With r2SCAN+rVV10, we obtain for C₁₄H₁₄N₄O₇ (space group #4) a me* along b of 2.2 m0 and a conduction-band effective mass along a of 4.6 m0.